First-principles data

1. HfRhPtMg (I-4m2): PET-OMat-S (machine-learned potential) enthalpy of formation -0.91 eV/atom